First-principles data

Crystal	Symmetry	System	Functional	Volume [Å^3/atom]
Rh2NiCuAl4	Amm2	at 10 GPa	r2SCAN+SOC	12.2
CdHgZn2Te4	Pmm2	Pm order with 62% unlike pairs	r²SCAN	31.8